Task: estimate the r²SCAN result for a (10$\bar{1}$0)-oriented surface of Ti$_3$Cu$_4$Ge$_2$ [P$\bar{6}$2m, #189] (5.3 Å film).
Answer: work function 3.8 eV

Task: estimate the r²SCAN result for In replacing Ge ($\mathrm{In_{Ge}}$) in YGe [Pnma, #62] (1 in 16).
Answer: lattice constant a 8.004 Å, lattice constant b 3.965 Å, lattice constant c 5.805 Å, mean distance from the doped site to its 9 nearest neighbours 3.030 Å and change in volume per atom 1.458 %